When HfRhPtGa (I-4m2) is calculated with r²SCAN, the reflectance (450 nm) is 52 %, the reflectance (550 nm) is 55 %, the reflectance (633 nm) is 55 % and the reflectance (650 nm) is 54 %.